DFT results

hybrid DFT (HSE06) gives the (112̄0) surface plane of potassium osmium fluoride KOsF₆ (R3̄) (film thickness 3.8 Å) a VBM depth below vacuum of 8.93 eV.
hybrid DFT (HSE06) gives the (110) surface plane of rubidium silver telluride RbAg₃Te₂ (C2/m) (film thickness 13.0 Å) a VBM depth below vacuum of 4.40 eV.